First-principles data

- Ru₂Co₃Ag₅ [#187]: SevenNet-0 (machine-learned potential) Hill shear modulus 37.39 GPa, isotropic Young's modulus in the Voigt–Reuss–Hill (VRH) scheme 102.5 GPa, c11 244.4 GPa, c12 156.2 GPa, c13 66.75 GPa, c33 177.8 GPa